[r2SCAN] amorphous InGaZnO4 of low density (5.24 g/cm³), Zn atom (bonded to 5 O; 3.25 Å from the defect) at an O vacancy holding two H (charge +2; as one H on metal and a hydroxyl; the missing O was bonded to 2 Ga and 2 Zn; nearest metals Ga at 1.8 Å, Ga at 1.9 Å, Zn at 2.6 Å, Zn at 3.4 Å and Zn at 3.6 Å) (remark: not checked against measurements; a learned potential made the glass; includes a lasting rearrangement of the glass; without the cell's charged background, about 0.2 eV higher per unit of positive charge; with the core hole its sign may differ): initial-state Zn 1s binding-energy shift (relative to its element's mean in the defect-free film) = -0.36 eV, initial-state Zn 1s binding-energy shift (relative to the same atom without the defect) = -0.03 eV